crystal, symmetry, system, experimental value, method, result
alpha-Cs₃Sb₂Cl₉, P321, at 2 GPa, -, PBEsol, hole conductivity effective mass (directional harmonic mean) 1.081 mₑ
CdBr2, P63mc, -, CdBr2 (R-3m): band gap = 4.47 eV, PBE+D3+SOC, computed smallest direct gap 2.772 eV
MoSO6, Pmn21, -, -, rev-vdW-DF2, lattice constant a 3.081 Å; b-axis lattice constant 17.09 Å; crystal density 3.391 g/cm3; average nearest-neighbour interatomic distance 1.638 Å; shortest Mo–X distance (X in the first shell) 1.695 Å; maximum first-shell Mo–neighbour separation r_max 1.866 Å
CdZn₂SSe₂, Cm, -, -, PBEsol, computed smallest direct gap 1.129 eV